Calculations on In$_{4}$Ga$_{4}$PSb$_{7}$ (Pm, #6) with MS1 yield a calculated electronic gap between occupied and empty levels of 0.000 eV. With HSEsol, we obtain for a neutral N-on-C antisite in a sheet of CoC4N2H4Cl2 (26-atom cell) (remark: doubtful) an electron affinity (EA) of 3.71 eV. Calculations on the (100) facet of MgZn$_{4}$S$_{4}$Se (Imm2, #44) (5.8 Å thick) with HSE06 yield a calculated E$_{g}$^dir of 3.132 eV. Calculations on TiNb$_{4}$WC$_{4}$ (P$\bar{1}$, #2) with r2SCAN yield a lattice constant a of 3.129 Å, a b-axis lattice constant of 5.417 Å and a cell parameter along the c axis of 7.599 Å.